Simulation summary

With r²SCAN+U+rVV10, we obtain for monoclinic NiMoO4 (space group P2/c, No. 13) an average volume per atom of 11.6 Å³/atom.

With r2SCAN meta-GGA, we obtain for Ag2TiNb2O6F4 (space group Pc) an average volume per atom of 12.7 Å³/atom.

Calculations on tetragonal V2Ga5 (space group P4/mbm, No. 127) with r²SCAN+rVV10 yield a B0 of 111 GPa.

Calculations on cubic Rb2SrXeO6 (space group Fm-3m, No. 225) with HSE06 hybrid DFT yield a calculated band gap of 3.79 eV.

Experiment gives TiAl3 (tI8, I4/mmm) a shear modulus of 93 GPa (polycrystal, average of single-crystal constants). Experiment gives TiAl3 (I4/mmm) a Young's modulus of 215 GPa. Calculations on L12 TiAl3 (space group Pm-3m, No. 221) with r2SCAN meta-GGA yield a shear modulus G of 79 GPa and a modulus of elasticity in tension of 192 GPa.

With r2SCAN meta-GGA, we obtain for monoclinic Ir5Ge (space group C2/m, No. 12) a formation energy of 0.08 eV atom⁻¹.

Calculations on rhombohedral YBiO3 (space group R3c, No. 161) with r2SCAN meta-GGA yield an electronic dielectric permittivity εel (r2SCAN meta-GGA) of 4.87.

With r2SCAN meta-GGA, we obtain for monoclinic HfW2O8 (space group C2/m, No. 12) a shear modulus G of 25 GPa and a modulus of elasticity in tension of 55 GPa.

With r2SCAN meta-GGA, we obtain for orthorhombic Y5Ni10Al2(150) (space group Imm2, No. 44) (NSP calculation) a surface energy of 1.53 J/m2.

Calculations on an oxygen vacancy (V(O)) in orthorhombic AcTaO4 (space group Cmc21, No. 36) with the study of a defect (r²SCAN, against HSE06's band edges) yield an oxygen vacancy formation energy (oxygen-poor limit, EF at midgap) of -2.26 eV.

Calculations on monoclinic CsCuMo3O10 (space group P21/m, No. 11) with r²SCAN+U yield a B0 of 59 GPa.

Calculations on orthorhombic LuNiSn (space group Pnma, No. 62) with r2SCAN meta-GGA yield a shear modulus G of 47 GPa and a modulus of elasticity in tension of 124 GPa.